{"compound": "AlN", "system": "substitutional Y on the Al site neighboring a N monovacancy, net charge 0, electron spin 1/2, roughly Cs local symmetry", "method": "DD-PBE0 on HSE06 geometries", "total net spin on aluminum atoms [electrons]": 0.51, "total net spin on nitrogen atoms [electrons]": 0.24, "total net spin on yttrium atoms [electrons]": 0.24}
{"compound": "corundum (Al2O3)", "system": "substitutional Ga on the Al site neighboring substitutional Hf on the Al site, charge state 0, total spin 1/2, approximate point group C3", "method": "DD-PBE0 on HSE06 geometries", "remark": "this charge is never the stable one", "total net spin on aluminum atoms [electrons]": 0.01, "total net spin on gallium atoms [electrons]": 0.34, "total net spin on hafnium atoms [electrons]": 0.22, "total net spin on oxygen atoms [electrons]": 0.43}